At the GGA-PBEsol level, tetragonal La2CoGa8 (P4/mmm) (uniaxial [100] strain of +2%, laterally clamped) shows a density of states N(E) averaged over approximately E_F ± 0.4 eV of 0.419 states/eV per atom, a total energy per atom referenced to zero strain of 3.805 meV per atom and a σ_uniaxial (tensile > 0) of 2.955 GPa.

At the mBEEF level, orthorhombic TiCo6Si5 (Cmmm) (under 6 GPa) shows a density of states N(E) averaged over approximately E_F ± 0.4 eV of 0.324 states/eV per atom, a spin polarisation in the vicinity of the Fermi level of 34.93 % and a largest local magnetic moment (spin contribution) of 1.071 μB.

At the AM05 level, orthorhombic AIS (AgInS2) (Pmn2_1) shows a density of states N(E) averaged over approximately E_F ± 0.4 eV of 0.073 states/eV per atom.

At the GFN1-xTB (tight binding) level, rhombohedral Ti3O (R32) shows a density of states N(E) averaged over approximately E_F ± 0.4 eV of 3.130 states/eV per atom.